At the PET-OMat-S (machine-learned potential) level, IrNiSi₂ (space group Pmn2₁) shows a cell volume per atom of 13.5 Å3/atom.